First-principles data

Task: estimate the r2SCAN+rVV10 result for Sc2FeAlC [P4/mmm] (at 9 GPa).
Answer: volume per atom 14 Å³/atom

Q: What does AM05 give for Sn2Si4GeC [Pm] (at 3 GPa)?
A: The density of states N(E) averaged over approximately EF ± 0.2 eV is 0.117 states/eV per atom.